Computed values

At the HSE06 level, Ba on Al's site in GaAl3P4 (P-43m) (an ordered alloy) (remark: a charge may not be stable; a lower state may be missing; a further charge may be stable; not checked against measurements) shows a highest stable charge of 2 e.
At the DD-RSH-CAM level, Sr on Al's site in InAl3P4 (P-43m) (an ordered alloy) (remark: this method missed its lab check) shows a highest stable charge of 1 e and a lowest stable charge of -1 e.
At the HSE06 level, a gadolinium atom occupying a titanium lattice site in tausonite (SrTiO3) (remark: not checked against measurements) shows a highest stable charge of 1 e and a lowest stable charge of -1 e.
According to DD-RSH-CAM, a barium atom occupying a cadmium lattice site in zinc-blende CdTe (#216) (remark: a charge may not be stable; a further charge may be stable) has a highest stable charge of 2 e and a lowest stable charge of 0.00 e.
According to DD-RSH-CAM, a chromium atom occupying a zinc lattice site in ordered Mg0.25Zn0.75Se (#215) (chemically ordered alloy) (remark: this method missed its lab check) has a highest stable charge of 1 e and a lowest stable charge of -1 e.
At the r2SCAN+rVV10 with HSE06 band edges level, an iodine atom occupying a sulfur lattice site in 1T-HfS2 (#164) (remark: a further charge may be stable; this method missed its lab check) shows a highest stable charge of 1 e and a lowest stable charge of 0.00 e.
According to DD-RSH-CAM, a zirconium atom occupying a hafnium lattice site in ferroelectric orthorhombic HfO2 (remark: a further charge may be stable) has a highest stable charge of 0.00 e.
According to DD-RSH-CAM, a cobalt atom occupying a titanium lattice site in tetragonal BaTiO3 (#99) (remark: the perfect host is probably unstable at 0 K; a further charge may be stable; this method missed its lab check) has a highest stable charge of 2 e.